Calculated properties

[r²SCAN+SOC] Ir5Pt (Cmmm, no. 65), +2% (001) biaxial strain: density of states within about 0.2 eV of the Fermi level = 1.006 states/eV per atom
[r²SCAN+D3(BJ)] CdNSe3 (R-3, no. 148): density of states within about 0.2 eV of the Fermi level = 0.173 states/eV per atom
[LDA] Nb3IrNi2 (P4/mmm, no. 123): density of states within about 0.2 eV of the Fermi level = 0.892 states/eV per atom
[SCAN] NbMo2Al (Ama2, no. 40), same cell size and shape as WMo2Al: density of states within about 0.2 eV of the Fermi level = 0.618 states/eV per atom
[HSE06] HfPd2Cu (I4/mmm, no. 139): density of states within about 0.2 eV of the Fermi level = 0.315 states/eV per atom, mean Fermi velocity = 6.471 10⁵ m/s
[OFR2] Ti2LiSb3 (P-4m2), on the lattice of Ti2ZnSb3: density of states within about 0.2 eV of the Fermi level = 0.675 states/eV per atom
[HSE06] Hf4CoPd (P4/mmm, no. 123): density of states within about 0.2 eV of the Fermi level = 0.521 states/eV per atom, spin polarisation near the Fermi level = -4.85 %, largest spin moment on one atom = 1.709 μB
[r2SCAN] Sc2Ti3N4 (P-3m1, no. 164) (remark: doubtful): density of states within about 0.2 eV of the Fermi level = 0.389 states/eV per atom
[LDA] HfPdAgAl (F-43m): density of states within about 0.2 eV of the Fermi level = 0.404 states/eV per atom, mean Fermi velocity = 5.268 10⁵ m/s
[vdW-DF-cx] Zr2Cd (P63/mmc), on the lattice of Zr2In: density of states within about 0.2 eV of the Fermi level = 1.514 states/eV per atom
[r2SCAN] Si2GeSn (P3m1), -2% biaxial strain in the (10-10) plane: density of states within about 0.2 eV of the Fermi level = 0.091 states/eV per atom, energy relative to the unstrained cell = 10.24 meV/atom, mean in-plane stress, positive in tension = -3.448 GPa
[HISS] Hf2NbAg (P4/mmm, no. 123) (remark: doubtful: it relaxed to a cell whose proportions differ from the given one's by over 8%): density of states within about 0.2 eV of the Fermi level = 0.586 states/eV per atom, mean Fermi velocity = 4.830 10⁵ m/s
[HSE06] RhCu2Al2 (Cm, no. 8), same cell size and shape as AgCu2Al2: density of states within about 0.2 eV of the Fermi level = 0.259 states/eV per atom
[WC] Hf2RuCu (Fm-3m, no. 225), +0.8% strain applied along the [110] axis: density of states within about 0.2 eV of the Fermi level = 0.749 states/eV per atom, mean Fermi velocity = 3.745 10⁵ m/s
[r2SCAN] GeSbTe3 (R3m), -0.8% uniaxial strain along [1-100]: density of states within about 0.2 eV of the Fermi level = 0.454 states/eV per atom
[LDA] AlB2-type CaSi2 (P6/mmm), at 10 GPa: density of states within about 0.2 eV of the Fermi level = 0.438 states/eV per atom, mean Fermi velocity = 6.128 10⁵ m/s
[r2SCAN] MgScS2 (R-3m, no. 166): density of states within about 0.2 eV of the Fermi level = 0.425 states/eV per atom, mean Fermi velocity = 4.618 10⁵ m/s, Drude plasma energy (mean over directions) = 4.021 eV, Drude plasma energy (in the basal plane) = 4.544 eV, Drude plasma energy (along c) = 2.684 eV, resistivity times mean free path, ρλ (mean over directions) = 15.82 10⁻¹⁶ Ω m²
[PBEsol] LaCoP (I4_1md, no. 109): density of states within about 0.2 eV of the Fermi level = 0.995 states/eV per atom
[PBEsol] Au4AgIn (C2/m): density of states within about 0.2 eV of the Fermi level = 0.318 states/eV per atom
[HSE06] Co4Ni5 (I4/mmm, no. 139): density of states within about 0.2 eV of the Fermi level = 0.249 states/eV per atom, spin polarisation near the Fermi level = -14.29 %, largest spin moment on one atom = 2.037 μB
[optB86b-vdW] SrZnSi (P63/mmc): density of states within about 0.2 eV of the Fermi level = 0.219 states/eV per atom
[vdW-DF] Au3ZnGa2 (P4/mmm, no. 123): density of states within about 0.2 eV of the Fermi level = 0.259 states/eV per atom
[PBEsol+SOC] TaRh (P4/mmm): density of states within about 0.2 eV of the Fermi level = 0.745 states/eV per atom, mean Fermi velocity = 6.169 10⁵ m/s
[PBEsol+SOC] ScHf3Ti2 (P-62m): density of states within about 0.2 eV of the Fermi level = 0.882 states/eV per atom
[rVV10] Co2NiSi3 (C2/m, no. 12): density of states within about 0.2 eV of the Fermi level = 0.584 states/eV per atom
[HISS] vanadium(III) sulfide (V2S3) (R-3c, no. 167): density of states within about 0.2 eV of the Fermi level = 0.185 states/eV per atom
[r²SCAN+D3(BJ)] MgLuPdAg (F-43m, no. 216): density of states within about 0.2 eV of the Fermi level = 0.554 states/eV per atom, mean Fermi velocity = 7.126 10⁵ m/s
[optB88-vdW] TiTa2W3 (Cmm2, no. 35): density of states within about 0.2 eV of the Fermi level = 1.013 states/eV per atom
[mBEEF] VCr (Pm-3m), on the lattice of VMo: density of states within about 0.2 eV of the Fermi level = 1.287 states/eV per atom, mean Fermi velocity = 3.706 10⁵ m/s, largest spin moment on one atom = 0.012 μB
[WC] Hf3TiC4 (P4/mmm): density of states within about 0.2 eV of the Fermi level = 0.149 states/eV per atom
[mBEEF] PtAg3 (Pm-3m, no. 221), +2% (111) biaxial strain: density of states within about 0.2 eV of the Fermi level = 0.285 states/eV per atom, energy relative to the unstrained cell = 7.656 meV/atom, mean in-plane stress, positive in tension = 3.530 GPa
[LDA] Zr3In (P6_3/mmc, no. 194): density of states within about 0.2 eV of the Fermi level = 0.923 states/eV per atom